According to HISS, a Si dangling bond (backed by two Ge and one Si) with added O near the interface of HfO2/SiO2 on Si0.75Ge0.25(001) strained to Si (0.6 Å into the Si0.75Ge0.25 from interface 4, the lower (001) face of Si0.75Ge0.25 against SiO2) (remark: one site in one model; the site was built around H, so may be tight; a lower structure may be missing; the passivant also bonds to other atoms; not checked against measurements) has an energy released on binding a free O atom, with the defect in charge state -1 both before and after of 7.80 eV, an energy released on binding a free O atom when EF lies at the top of the Si0.75Ge0.25 valence band of 6.99 eV, an O binding energy Eb (free-atom reference, positive if bound, EF at Si0.75Ge0.25 midgap) of 7.58 eV and a binding energy relative to an isolated O atom with the Fermi level at the conduction band minimum of Si0.75Ge0.25 (positive = bound) of 7.80 eV.
At the HISS level, a Si dangling bond (backed by three Si, a model of the Pb1 centre) with added O near the interface of Si4O5N2/Si(001) (at a depth of 1.1 Å in the Si from interface 2) (remark: one site in one model; the site was built around H, so may be tight; a lower structure may be missing; the passivant also bonds to other atoms; not checked against measurements) shows an energy released on binding a free O atom, with the defect in charge state -1 both before and after of 5.94 eV, an energy gained on binding a free oxygen atom when the Fermi level lies at silicon mid-gap of 5.17 eV and an O binding energy with respect to the isolated atom, Fermi energy at the conduction-band edge of Si (positive if binding is favourable) of 5.87 eV.